r2SCAN+rVV10 run on Ni2Ge3O8(110) slab (space group C2/m), film thickness 9.8 Å finished: magnetic moment = 0.31 μB per atom
r2SCAN meta-GGA run on K2MnGeF6 (space group R-3) finished: magnetic moment = 0.50 μB per atom
DFT (PBEsol) run on Co2Pt2NiAl(010) slab (space group C2/m), film thickness 7.4 Å finished: magnetic moment = 0.67 μB per atom
r2SCAN meta-GGA run on FeNiSe4 (space group C2/m), two-dimensional (2D) nanosheet, layer count 2 finished: magnetic moment = 0.28 μB per atom
r2SCAN meta-GGA run on DyOF (space group R-3m) finished: magnetic moment = 1.67 μB per atom
DFT (PBEsol) run on KGdS2 (space group R-3m) finished: magnetic moment = 1.75 μB per atom
r2SCAN meta-GGA run on Gadox (gadolinium oxysulphide), (11-20)-oriented surface, film thickness 5.7 Å finished: magnetic moment = 2.80 μB per atom
HSE06 hybrid DFT run on Co5Ni2, (001)-oriented film, thickness ≈ 11 Å, indexed as {210} in the underlying cubic cell, Fe substituted for the outermost Co (remark: doubtful: the run may have ended in a false, metastable or unconverged electronic or spin state) finished: magnetic moment = 1.80 μB per atom
DFT (PBEsol) run on CrRh3(311) slab (space group Pm-3m), film thickness 6.8 Å finished: magnetic moment = 0.41 μB per atom
DFT (PBEsol) run on FePt3Ga(001) slab (space group C2/c), film thickness 8.7 Å finished: magnetic moment = 0.71 μB per atom
r2SCAN meta-GGA run on HfMn4As2 (space group P4_2/mnm) (remark: doubtful) finished: magnetic moment = 0.89 μB per atom
DFT-LDA run on Co3Pt3Ni2 (space group Immm), (100) surface, 9.1 Å film finished: magnetic moment = 1.00 μB per atom